{"formula": "AuCuSn2", "sg": "Pmma", "xc": "PBEsol", "remark": "without LO-TO splitting", "highest optical phonon frequency at Γ [cm⁻¹]": 207}
{"formula": "SnSi7C8", "sg": "R3m", "case": "under +3.6% shear between [0001] and [1-100]", "xc": "SevenNet-0+D3(BJ) (machine-learned potential)", "strain-induced change in total energy [meV per atom]": 4.326, "shear stress τ [GPa]": 3.504}
{"formula": "Zn4SnS6", "sg": "Cc", "xc": "r2SCAN", "remark": "doubtful: it includes the strain energy of another functional's geometry", "heat of formation [eV/atom]": -0.6}
{"formula": "GaAl2P3", "sg": "P3m1", "xc": "PBEsol", "incompressibility [GPa]": 86}
{"formula": "In2CoNiBi2", "sg": "R3m", "case": "+0.75% uniaxial strain along [0001]", "xc": "PBEsol", "cell parameter a [Å]": 4.417, "cell length c [Å]": 22.39, "volumetric mass density [g/cc]": 10.08, "avg. NN distance r_NN [Å]": 2.669, "smallest first-neighbour distance of nickel [Å]": 2.664, "largest Ni–ligand distance in the first coordination shell [Å]": 2.963}
{"formula": "Ge2SbScTe5", "sg": "P3m1", "case": "(0001) in-plane biaxial strain of +1.2%", "xc": "rVV10", "cell volume per atom [Å³/atom]": 31}
{"formula": "HfZrP2F2", "case": "free-standing 2D crystal", "xc": "PBE", "remark": "doubtful", "electron effective mass m* [m₀]": 0.51}
{"formula": "IrGe", "sg": "Pnma", "case": "-1% biaxial strain in the (001) plane", "xc": "PET-OMat-S (machine-learned potential)", "strain-induced change in total energy [meV per atom]": 2.812, "average in-plane stress (tensile positive) [GPa]": -2.853}